Simulation summary

According to DFT-r2SCAN, cubic GaSb in F-43m, cubic (uniaxial tension along [100] superimposed on a constant hydrostatic tensile stress of 2 GPa, other stress components relaxed, stress and strain relative to the hydrostatic state) has a length of the most stretched Ga–Sb bond at 12.5% tensile strain of 2.771 Å, a length of the most stretched Ga–Sb bond at 15% tensile strain of 2.791 Å, a length of the most stretched Ga–Sb bond at 17.5% tensile strain of 2.812 Å, a length of the most stretched Ga–Sb bond at 20% tensile strain of 2.835 Å, a length of the most stretched Ga–Sb bond at 22.5% tensile strain of 2.856 Å and a length of the most stretched Ga–Sb bond at 25% tensile strain of 2.877 Å.